Calculated properties

binary-encounter-Bethe (BEB) theory on G0W0 levels//ωB97X-D3(BJ) gives gaseous LaI3 (name: lanthanum triiodide) (remark: not checked against measurements) an electron-impact ionisation rate coefficient for Maxwellian electrons at kT = 2 eV of 1.4e-15 m³/s, an electron-impact ionisation rate coefficient for Maxwellian electrons at kT = 3 eV of 9.9e-15 m³/s, an electron-impact ionisation rate coefficient for Maxwellian electrons at kT = 5 eV of 5.3e-14 m³/s and an electron-impact ionisation rate coefficient for Maxwellian electrons at kT = 10 eV of 2.2e-13 m³/s.
binary-encounter-Bethe (BEB) theory on Hartree-Fock orbitals with an ωB97M-V threshold predicts that gaseous Sc(vinyl)3 (name: trivinylscandium) (remark: not checked against measurements) has an electron-impact ionisation rate coefficient for Maxwellian electrons at kT = 2 eV of 8e-16 m³/s, an electron-impact ionisation rate coefficient for Maxwellian electrons at kT = 3 eV of 5.5e-15 m³/s, an electron-impact ionisation rate coefficient for Maxwellian electrons at kT = 5 eV of 3.1e-14 m³/s and an electron-impact ionisation rate coefficient for Maxwellian electrons at kT = 10 eV of 1.4e-13 m³/s.
binary-encounter-Bethe (BEB) theory on G0W0 levels//ωB97X-D3(BJ) predicts that gaseous Ni(OAc)2 (name: bis(acetato)nickel) (remark: not checked against measurements; a ground state's spin is unsure) has an electron-impact ionisation rate coefficient for Maxwellian electrons at kT = 2 eV of 2.1e-16 m³/s, an electron-impact ionisation rate coefficient for Maxwellian electrons at kT = 3 eV of 2.1e-15 m³/s, an electron-impact ionisation rate coefficient for Maxwellian electrons at kT = 5 eV of 1.6e-14 m³/s and an electron-impact ionisation rate coefficient for Maxwellian electrons at kT = 10 eV of 1e-13 m³/s.
binary-encounter-Bethe (BEB) theory on G0W0 levels//ωB97X-D3(BJ) gives gaseous AlMe2(nPr) (name: dimethyl(propyl)aluminium) (remark: not checked against measurements) an electron-impact ionisation rate coefficient for Maxwellian electrons at kT = 2 eV of 4.6e-16 m³/s, an electron-impact ionisation rate coefficient for Maxwellian electrons at kT = 3 eV of 3.9e-15 m³/s, an electron-impact ionisation rate coefficient for Maxwellian electrons at kT = 5 eV of 2.6e-14 m³/s and an electron-impact ionisation rate coefficient for Maxwellian electrons at kT = 10 eV of 1.4e-13 m³/s.
binary-encounter-Bethe (BEB) theory on G0W0 levels//ωB97X-D3(BJ) gives gaseous SnOBr (name: bromooxotin) (remark: not checked against measurements) an electron-impact ionisation rate coefficient for Maxwellian electrons at kT = 2 eV of 3.3e-16 m³/s, an electron-impact ionisation rate coefficient for Maxwellian electrons at kT = 3 eV of 2.7e-15 m³/s, an electron-impact ionisation rate coefficient for Maxwellian electrons at kT = 5 eV of 1.7e-14 m³/s and an electron-impact ionisation rate coefficient for Maxwellian electrons at kT = 10 eV of 7.9e-14 m³/s.
binary-encounter-Bethe (BEB) theory on G0W0 levels//ωB97X-D3(BJ) predicts that gaseous RhF(NH2) (name: amidofluororhodium) (remark: not checked against measurements; a ground state's spin is unsure) has an electron-impact ionisation rate coefficient for Maxwellian electrons at kT = 2 eV of 3e-16 m³/s, an electron-impact ionisation rate coefficient for Maxwellian electrons at kT = 3 eV of 2.3e-15 m³/s, an electron-impact ionisation rate coefficient for Maxwellian electrons at kT = 5 eV of 1.4e-14 m³/s and an electron-impact ionisation rate coefficient for Maxwellian electrons at kT = 10 eV of 7e-14 m³/s.
binary-encounter-Bethe (BEB) theory on G0W0 levels//ωB97X-D3(BJ) predicts that gaseous SiMe2I2 (name: diiododimethylsilane) (remark: not checked against measurements) has an electron-impact ionisation rate coefficient for Maxwellian electrons at kT = 2 eV of 9.3e-16 m³/s, an electron-impact ionisation rate coefficient for Maxwellian electrons at kT = 3 eV of 6.8e-15 m³/s, an electron-impact ionisation rate coefficient for Maxwellian electrons at kT = 5 eV of 3.9e-14 m³/s and an electron-impact ionisation rate coefficient for Maxwellian electrons at kT = 10 eV of 1.7e-13 m³/s.
binary-encounter-Bethe (BEB) theory on G0W0 levels//ωB97X-D3(BJ) gives gaseous InH(NEt2) (name: (diethylamido)hydridoindium) (remark: not checked against measurements) an electron-impact ionisation rate coefficient for Maxwellian electrons at kT = 2 eV of 9.9e-16 m³/s, an electron-impact ionisation rate coefficient for Maxwellian electrons at kT = 3 eV of 5.9e-15 m³/s, an electron-impact ionisation rate coefficient for Maxwellian electrons at kT = 5 eV of 3.2e-14 m³/s and an electron-impact ionisation rate coefficient for Maxwellian electrons at kT = 10 eV of 1.5e-13 m³/s.
binary-encounter-Bethe (BEB) theory on G0W0 levels//ωB97X-D3(BJ) gives gaseous Ta(allyl)Cl4 (name: (allyl)tetrachlorotantalum) (remark: not checked against measurements) an electron-impact ionisation rate coefficient for Maxwellian electrons at kT = 2 eV of 5.7e-16 m³/s, an electron-impact ionisation rate coefficient for Maxwellian electrons at kT = 3 eV of 5.2e-15 m³/s, an electron-impact ionisation rate coefficient for Maxwellian electrons at kT = 5 eV of 3.6e-14 m³/s and an electron-impact ionisation rate coefficient for Maxwellian electrons at kT = 10 eV of 1.9e-13 m³/s.
binary-encounter-Bethe (BEB) theory on G0W0 levels//ωB97X-D3(BJ) predicts that gaseous BH(NH3) (name: amminehydridoboron) (remark: not checked against measurements; a ground state's spin is unsure) has an electron-impact ionisation rate coefficient for Maxwellian electrons at kT = 2 eV of 1.6e-15 m³/s, an electron-impact ionisation rate coefficient for Maxwellian electrons at kT = 3 eV of 6.3e-15 m³/s, an electron-impact ionisation rate coefficient for Maxwellian electrons at kT = 5 eV of 2.3e-14 m³/s and an electron-impact ionisation rate coefficient for Maxwellian electrons at kT = 10 eV of 7.3e-14 m³/s.
binary-encounter-Bethe (BEB) theory on G0W0 levels//ωB97X-D3(BJ) gives gaseous GeCp(OH) (name: (cyclopentadienyl)(hydroxo)germanium) (remark: not checked against measurements) an electron-impact ionisation rate coefficient for Maxwellian electrons at kT = 2 eV of 7.6e-16 m³/s, an electron-impact ionisation rate coefficient for Maxwellian electrons at kT = 3 eV of 5.1e-15 m³/s, an electron-impact ionisation rate coefficient for Maxwellian electrons at kT = 5 eV of 2.9e-14 m³/s and an electron-impact ionisation rate coefficient for Maxwellian electrons at kT = 10 eV of 1.3e-13 m³/s.
binary-encounter-Bethe (BEB) theory on G0W0 levels//ωB97X-D3(BJ) gives gaseous ZnH(CF3) (name: hydrido(trifluoromethyl)zinc) (remark: not checked against measurements) an electron-impact ionisation rate coefficient for Maxwellian electrons at kT = 2 eV of 6.2e-17 m³/s, an electron-impact ionisation rate coefficient for Maxwellian electrons at kT = 3 eV of 6.9e-16 m³/s, an electron-impact ionisation rate coefficient for Maxwellian electrons at kT = 5 eV of 5.9e-15 m³/s and an electron-impact ionisation rate coefficient for Maxwellian electrons at kT = 10 eV of 4e-14 m³/s.
binary-encounter-Bethe (BEB) theory on G0W0 levels//ωB97X-D3(BJ) gives gaseous IrBr(CO)3 (name: bromotricarbonyliridium) (remark: not checked against measurements) an electron-impact ionisation rate coefficient for Maxwellian electrons at kT = 2 eV of 7.4e-16 m³/s, an electron-impact ionisation rate coefficient for Maxwellian electrons at kT = 3 eV of 5.2e-15 m³/s, an electron-impact ionisation rate coefficient for Maxwellian electrons at kT = 5 eV of 2.9e-14 m³/s and an electron-impact ionisation rate coefficient for Maxwellian electrons at kT = 10 eV of 1.4e-13 m³/s.
binary-encounter-Bethe (BEB) theory on G0W0 levels//ωB97X-D3(BJ) gives gaseous MoCl3(OMe) (name: trichloro(methoxo)molybdenum) (remark: not checked against measurements) an electron-impact ionisation rate coefficient for Maxwellian electrons at kT = 2 eV of 4.7e-16 m³/s, an electron-impact ionisation rate coefficient for Maxwellian electrons at kT = 3 eV of 4e-15 m³/s, an electron-impact ionisation rate coefficient for Maxwellian electrons at kT = 5 eV of 2.7e-14 m³/s and an electron-impact ionisation rate coefficient for Maxwellian electrons at kT = 10 eV of 1.4e-13 m³/s.
binary-encounter-Bethe (BEB) theory on Hartree-Fock orbitals with an ωB97M-V threshold predicts that gaseous TaCl2 (name: tantalum dichloride) (remark: not checked against measurements; a ground state's spin is unsure) has an electron-impact ionisation rate coefficient for Maxwellian electrons at kT = 2 eV of 5.6e-16 m³/s, an electron-impact ionisation rate coefficient for Maxwellian electrons at kT = 3 eV of 3.7e-15 m³/s and an electron-impact ionisation rate coefficient for Maxwellian electrons at kT = 5 eV of 2e-14 m³/s.
binary-encounter-Bethe (BEB) theory on G0W0 levels//ωB97X-D3(BJ) gives gaseous MoCp(CO)3 (name: tricarbonyl(cyclopentadienyl)molybdenum) (remark: not checked against measurements) an electron-impact ionisation rate coefficient for Maxwellian electrons at kT = 2 eV of 1.3e-15 m³/s, an electron-impact ionisation rate coefficient for Maxwellian electrons at kT = 3 eV of 7.8e-15 m³/s, an electron-impact ionisation rate coefficient for Maxwellian electrons at kT = 5 eV of 4.1e-14 m³/s and an electron-impact ionisation rate coefficient for Maxwellian electrons at kT = 10 eV of 1.9e-13 m³/s.
binary-encounter-Bethe (BEB) theory on G0W0 levels//ωB97X-D3(BJ) predicts that gaseous Hf(SiCl3)(NMe2)3 (name: tris(dimethylamido)(trichlorosilyl)hafnium) (remark: not checked against measurements) has an electron-impact ionisation rate coefficient for Maxwellian electrons at kT = 2 eV of 1.5e-15 m³/s, an electron-impact ionisation rate coefficient for Maxwellian electrons at kT = 3 eV of 1.1e-14 m³/s, an electron-impact ionisation rate coefficient for Maxwellian electrons at kT = 5 eV of 6.6e-14 m³/s and an electron-impact ionisation rate coefficient for Maxwellian electrons at kT = 10 eV of 3.2e-13 m³/s.
binary-encounter-Bethe (BEB) theory on G0W0 levels//ωB97X-D3(BJ) gives gaseous SeO2 (name: selenium dioxide) (remark: not checked against measurements) an electron-impact ionisation rate coefficient for Maxwellian electrons at kT = 2 eV of 7e-17 m³/s, an electron-impact ionisation rate coefficient for Maxwellian electrons at kT = 3 eV of 7.7e-16 m³/s, an electron-impact ionisation rate coefficient for Maxwellian electrons at kT = 5 eV of 6.2e-15 m³/s and an electron-impact ionisation rate coefficient for Maxwellian electrons at kT = 10 eV of 3.8e-14 m³/s.
binary-encounter-Bethe (BEB) theory on G0W0 levels//ωB97X-D3(BJ) predicts that gaseous AlMe2(NMe3) (name: dimethyl(trimethylamine)aluminium) (remark: not checked against measurements) has an electron-impact ionisation rate coefficient for Maxwellian electrons at kT = 2 eV of 2e-15 m³/s, an electron-impact ionisation rate coefficient for Maxwellian electrons at kT = 3 eV of 9.2e-15 m³/s, an electron-impact ionisation rate coefficient for Maxwellian electrons at kT = 5 eV of 4.1e-14 m³/s and an electron-impact ionisation rate coefficient for Maxwellian electrons at kT = 10 eV of 1.8e-13 m³/s.
binary-encounter-Bethe (BEB) theory on G0W0 levels//ωB97X-D3(BJ) gives gaseous Ir(dmae)2 (name: bis(2-dimethylaminoethoxo)iridium) (remark: not checked against measurements) an electron-impact ionisation rate coefficient for Maxwellian electrons at kT = 2 eV of 3.5e-15 m³/s, an electron-impact ionisation rate coefficient for Maxwellian electrons at kT = 3 eV of 1.7e-14 m³/s, an electron-impact ionisation rate coefficient for Maxwellian electrons at kT = 5 eV of 7.9e-14 m³/s and an electron-impact ionisation rate coefficient for Maxwellian electrons at kT = 10 eV of 3.3e-13 m³/s.
binary-encounter-Bethe (BEB) theory on G0W0 levels//ωB97X-D3(BJ) predicts that gaseous GaBr3(py) (name: tribromo(pyridine)gallium) (remark: not checked against measurements) has an electron-impact ionisation rate coefficient for Maxwellian electrons at kT = 2 eV of 9.8e-16 m³/s, an electron-impact ionisation rate coefficient for Maxwellian electrons at kT = 3 eV of 7.6e-15 m³/s, an electron-impact ionisation rate coefficient for Maxwellian electrons at kT = 5 eV of 4.6e-14 m³/s and an electron-impact ionisation rate coefficient for Maxwellian electrons at kT = 10 eV of 2.2e-13 m³/s.
binary-encounter-Bethe (BEB) theory on G0W0 levels//ωB97X-D3(BJ) gives gaseous PCl2(OtBu) (name: (tert-butoxy)dichlorophosphine) (remark: not checked against measurements) an electron-impact ionisation rate coefficient for Maxwellian electrons at kT = 2 eV of 4.1e-16 m³/s, an electron-impact ionisation rate coefficient for Maxwellian electrons at kT = 3 eV of 3.9e-15 m³/s, an electron-impact ionisation rate coefficient for Maxwellian electrons at kT = 5 eV of 2.8e-14 m³/s and an electron-impact ionisation rate coefficient for Maxwellian electrons at kT = 10 eV of 1.5e-13 m³/s.
binary-encounter-Bethe (BEB) theory on Hartree-Fock orbitals with an ωB97M-V threshold predicts that gaseous Fe(CO)3(thf) (name: tricarbonyl(tetrahydrofuran)iron) (remark: not checked against measurements) has an electron-impact ionisation rate coefficient for Maxwellian electrons at kT = 2 eV of 9.6e-16 m³/s, an electron-impact ionisation rate coefficient for Maxwellian electrons at kT = 3 eV of 4.7e-15 m³/s, an electron-impact ionisation rate coefficient for Maxwellian electrons at kT = 5 eV of 2.4e-14 m³/s and an electron-impact ionisation rate coefficient for Maxwellian electrons at kT = 10 eV of 1.2e-13 m³/s.
binary-encounter-Bethe (BEB) theory on G0W0 levels//ωB97X-D3(BJ) predicts that gaseous InMe(vinyl) (name: methyl(vinyl)indium) (remark: not checked against measurements) has an electron-impact ionisation rate coefficient for Maxwellian electrons at kT = 2 eV of 8.5e-16 m³/s, an electron-impact ionisation rate coefficient for Maxwellian electrons at kT = 3 eV of 4.8e-15 m³/s, an electron-impact ionisation rate coefficient for Maxwellian electrons at kT = 5 eV of 2.4e-14 m³/s and an electron-impact ionisation rate coefficient for Maxwellian electrons at kT = 10 eV of 1.1e-13 m³/s.
binary-encounter-Bethe (BEB) theory on G0W0 levels//ωB97X-D3(BJ) gives gaseous P(OMe)2 (name: dimethoxophosphorus) (remark: not checked against measurements) an electron-impact ionisation rate coefficient for Maxwellian electrons at kT = 2 eV of 4.3e-16 m³/s, an electron-impact ionisation rate coefficient for Maxwellian electrons at kT = 3 eV of 2.8e-15 m³/s, an electron-impact ionisation rate coefficient for Maxwellian electrons at kT = 5 eV of 1.7e-14 m³/s and an electron-impact ionisation rate coefficient for Maxwellian electrons at kT = 10 eV of 8.6e-14 m³/s.
binary-encounter-Bethe (BEB) theory on G0W0 levels//ωB97X-D3(BJ) predicts that gaseous AlMe3(OH2) (name: aquatrimethylaluminium) (remark: not checked against measurements) has an electron-impact ionisation rate coefficient for Maxwellian electrons at kT = 2 eV of 4.7e-16 m³/s, an electron-impact ionisation rate coefficient for Maxwellian electrons at kT = 3 eV of 3.7e-15 m³/s, an electron-impact ionisation rate coefficient for Maxwellian electrons at kT = 5 eV of 2.4e-14 m³/s and an electron-impact ionisation rate coefficient for Maxwellian electrons at kT = 10 eV of 1.2e-13 m³/s.
binary-encounter-Bethe (BEB) theory on G0W0 levels//ωB97X-D3(BJ) gives gaseous SbO (name: antimony monoxide) (remark: not checked against measurements) an electron-impact ionisation rate coefficient for Maxwellian electrons at kT = 2 eV of 3.9e-16 m³/s, an electron-impact ionisation rate coefficient for Maxwellian electrons at kT = 3 eV of 2.4e-15 m³/s, an electron-impact ionisation rate coefficient for Maxwellian electrons at kT = 5 eV of 1.2e-14 m³/s and an electron-impact ionisation rate coefficient for Maxwellian electrons at kT = 10 eV of 5.3e-14 m³/s.
binary-encounter-Bethe (BEB) theory on G0W0 levels//ωB97X-D3(BJ) predicts that gaseous Rh(OMe)2 (name: dimethoxorhodium) (remark: not checked against measurements) has an electron-impact ionisation rate coefficient for Maxwellian electrons at kT = 2 eV of 5.7e-16 m³/s, an electron-impact ionisation rate coefficient for Maxwellian electrons at kT = 3 eV of 4e-15 m³/s, an electron-impact ionisation rate coefficient for Maxwellian electrons at kT = 5 eV of 2.3e-14 m³/s and an electron-impact ionisation rate coefficient for Maxwellian electrons at kT = 10 eV of 1.1e-13 m³/s.
binary-encounter-Bethe (BEB) theory on G0W0 levels//ωB97X-D3(BJ) gives gaseous PBr2 (name: phosphorus dibromide) (remark: not checked against measurements) an electron-impact ionisation rate coefficient for Maxwellian electrons at kT = 2 eV of 4.8e-16 m³/s, an electron-impact ionisation rate coefficient for Maxwellian electrons at kT = 3 eV of 3.7e-15 m³/s, an electron-impact ionisation rate coefficient for Maxwellian electrons at kT = 5 eV of 2.2e-14 m³/s and an electron-impact ionisation rate coefficient for Maxwellian electrons at kT = 10 eV of 1e-13 m³/s.
binary-encounter-Bethe (BEB) theory on G0W0 levels//ωB97X-D3(BJ) predicts that gaseous ZnBr (name: zinc monobromide) (remark: not checked against measurements) has an electron-impact ionisation rate coefficient for Maxwellian electrons at kT = 2 eV of 4.2e-16 m³/s, an electron-impact ionisation rate coefficient for Maxwellian electrons at kT = 3 eV of 2.9e-15 m³/s, an electron-impact ionisation rate coefficient for Maxwellian electrons at kT = 5 eV of 1.6e-14 m³/s and an electron-impact ionisation rate coefficient for Maxwellian electrons at kT = 10 eV of 6.8e-14 m³/s.
binary-encounter-Bethe (BEB) theory on G0W0 levels//ωB97X-D3(BJ) predicts that gaseous GeCpCl3 (name: trichloro(cyclopentadienyl)germane) (remark: not checked against measurements) has an electron-impact ionisation rate coefficient for Maxwellian electrons at kT = 2 eV of 5.7e-16 m³/s, an electron-impact ionisation rate coefficient for Maxwellian electrons at kT = 3 eV of 4.9e-15 m³/s, an electron-impact ionisation rate coefficient for Maxwellian electrons at kT = 5 eV of 3.3e-14 m³/s and an electron-impact ionisation rate coefficient for Maxwellian electrons at kT = 10 eV of 1.7e-13 m³/s.
binary-encounter-Bethe (BEB) theory on Hartree-Fock orbitals with an ωB97M-V threshold gives gaseous WCl5(OH) (name: pentachloro(hydroxo)tungsten) (remark: not checked against measurements) an electron-impact ionisation rate coefficient for Maxwellian electrons at kT = 2 eV of 2.8e-16 m³/s.